Simulation summary

| Crystal | Symmetry | Method | Remark | Formation energy [eV/atom] |
|---|---|---|---|---|
| rhombohedral As1 In1 P1 Sb1 | R3m | HSE | doubtful: it includes the strain energy of another functional's geometry | 0.08 |
| orthorhombic Si1 Sr4 Zn3 | Pmm2 | GGA-PBEsol | - | -0.23 |
| orthorhombic VTe<sub>2</sub> (vanadium(IV) telluride) | Pnnm | GGA-PBEsol | not the ground state | -0.30 |
| monoclinic C<sub>3</sub>H<sub>5</sub>AuIN | P2<sub>1</sub>/m | SevenNet-l3i5+D3(BJ) (machine-learned potential) | doubtful: it relaxed to a cell whose proportions differ from the given one's by over 8% | -0.09 |
| Hf8Ir4As3P | Cm | GGA-PBEsol | - | -0.96 |
| orthorhombic ordered Sn<sub>0.25</sub>Si<sub>0.25</sub>Ge<sub>0.5</sub> | Amm2 | DFT-LDA | doubtful: it includes the strain energy of another functional's geometry | 0.06 |
| tetragonal B1 Ga1 In2 N4 | I-42m | r²SCAN | - | -0.24 |
| Sc2Ge3 | Immm | r²SCAN | - | -0.67 |